First-principles data

Crystal & Symmetry & System & Theory & Work function [eV] \\
\hline
(0001)-oriented rhombohedral Au$_{4}$Nb surface & R$\bar{3}$m, no. 166 & 11.9 Å slab & GGA-PBEsol & 5.1 \\
Mg$_{3}$PdZn & - & (110) film, roughly 9 angstroms thick, using the ordered phase's crystallographic axes, outermost magnesium atoms replaced by aluminum & r²SCAN & 3.9 \\